Task: estimate the HSE06@PBE result for the (010) surface of NaLiY2Se4 (C2/m) (6.1 Å film).
Answer: EA 2.67 eV

Q: What does r2SCAN0 give for a film with its surfaces parallel to the (110) planes of YSc2N3 (about 9 Å thick ({100} on the underlying cubic axes), with In for the outermost Y)?
A: The EA is 2.64 eV.

Experiment gives CuGaSe2 (I-42d) an electron affinity of 4 eV.
Q: What does PBE give for the (110) surface of chalcopyrite CuGaSe2 (6.0 Å film)?
A: The EA is 4.53 eV.

Q: What does LDA give for the (010) surface of Bi3SbSeTe5 (Cm) (8.6 Å film)?
A: The EA is 4.51 eV.